{"compound": "In3AlSb4", "space_group": "I-42m", "system": "Si on Al's site", "method": "HSE06", "transition level above valence band (+1/0) [eV]": 0.83, "transition level below conduction band (+1/0) [eV]": 0.00}